aluminium nitride, Al-site Ir, charge +1, spin 1/2, about C1 symmetry, nucleus: Al with 4 N at 1.87 to 1.88 Å, 3.25 Å from the atom with the most spin; r2SCAN on HSE06 geometries (remark: the isotropic part lacks core polarization); isotropic hyperfine parameter a for ²⁷Al 18.5 MHz; axial part b of the aluminum-27 hyperfine interaction (A∥ = A_iso + 2b) 2.09 MHz
alpha-aluminum(III) oxide in R-3c, complex formed by O-site C and Al-site La, charge +1, spin 1/2, about C1 symmetry, nucleus: Al with 4 O at 1.75 to 2.14 Å and 1 C at 1.94 Å, 1.94 Å from the atom with the most spin; DD-PBE0 on HSE06 geometries (remark: this charge is never the stable one; the isotropic part lacks core polarization); isotropic hyperfine parameter a for ²⁷Al 85.3 MHz; axial part b of the aluminum-27 hyperfine interaction (A∥ = A_iso + 2b) 8.46 MHz
gallium mononitride, complex formed by Ga-site Al and N-site F, charge +1, spin 1/2, about Cs symmetry, nucleus: Al with 1 F at 1.81 Å and 3 N at 1.85 to 1.86 Å, part of the defect, 3.56 Å from the atom with the most spin; r2SCAN on HSE06 geometries (remark: this charge is never the stable one; the isotropic part lacks core polarization); isotropic hyperfine parameter a for ²⁷Al 1.97 MHz; axial part b of the aluminum-27 hyperfine interaction (A∥ = A_iso + 2b) 1.33 MHz
h-BN in P63/mmc, Al on B's site next to N on B's site, at the measured lattice, charge -1, spin 1/2, about C1 symmetry, nucleus: Al with 3 N at 1.80 Å, part of the defect, 2.41 Å from the atom with the most spin; DD-PBE0 on HSE06 geometries (remark: this charge is never the stable one; a lower, rearranged state exists; the isotropic part lacks core polarization); isotropic hyperfine parameter a for ²⁷Al 407 MHz; axial part b of the aluminum-27 hyperfine interaction (A∥ = A_iso + 2b) 29.3 MHz
tetragonal strontium titanium trioxide, complex formed by Ti-site Al and an O vacancy defect, charge +2, spin 1/2, on the O site with 4 Sr and 2 Ti at a mean 2.49 Å, about C1 symmetry, nucleus: Al with 5 O at 1.78 to 1.85 Å, part of the defect, 1.84 Å from the atom with the most spin; PBEsol on HSE06 geometries (remark: some of the distortion may be the host's own; the isotropic part lacks core polarization); isotropic hyperfine parameter a for ²⁷Al -23.6 MHz; axial part b of the aluminum-27 hyperfine interaction (A∥ = A_iso + 2b) -0.87 MHz
hafnium zirconate in Pc, complex formed by Hf-site Al and Hf-site Al, polar orthorhombic phase, Hf and Zr in alternate (001) planes, charge -1, spin 1/2, about C1 symmetry, nucleus: Al with 6 O at 1.86 to 2.03 Å, part of the defect, 1.86 Å from the atom with the most spin; PBEsol on HSE06 geometries (remark: this charge is never the stable one; the isotropic part lacks core polarization); isotropic hyperfine parameter a for ²⁷Al -25.3 MHz; axial part b of the aluminum-27 hyperfine interaction (A∥ = A_iso + 2b) 1.17 MHz
monoclinic hafnium(IV) oxide in P2_1/c, complex formed by Hf-site Al and Hf-site W, charge -1, spin 1, about C1 symmetry, nucleus: Al with 6 O at 1.85 to 2.12 Å, part of the defect, 3.35 Å from the atom with the most spin; PBEsol on HSE06 geometries (remark: the isotropic part lacks core polarization); isotropic hyperfine parameter a for ²⁷Al 28.4 MHz; axial part b of the aluminum-27 hyperfine interaction (A∥ = A_iso + 2b) 0.97 MHz